Simulation summary

monoclinic zirconium dioxide, defect pair of a substitutional chlorine impurity at the oxygen site and a substitutional magnesium impurity at the zirconium site (Cl<sub>O</sub>–Mg<sub>Zr</sub>), charge -2, spin 1/2, on the O site with 3 Zr at a mean 2.09 Å, about C1 symmetry, nucleus: Zr with 7 O at 2.05 to 2.29 Å, 3.29 Å from the atom with the most spin by r2SCAN on HSE06 geometries -> ∫(ρ↑ − ρ↓) dV over the atom's Voronoi cell 0.040 electrons
monolayer of TiOI<sub>2</sub> isostructural with NbOI<sub>2</sub>, relaxed from a polar start by LDA (remark: the same calculation in r2SCAN+rVV10 missed its lab check; rough, as the gap is nearly or fully closed) -> polar displacement of the metal atoms along the metal–oxygen chains 0.064 Å